formula & space group & theory & largest site-resolved magnetic moment [μB] & volume magnetization μ_0M [T] & energy of the lowest non-ferromagnetic order relative to the ferromagnetic state [meV per magnetic atom] \\
\hline
triclinic Gd16Ti15O45(BO3) & P1 & r2SCAN+U & 6.85 & 1.19 & -23 \\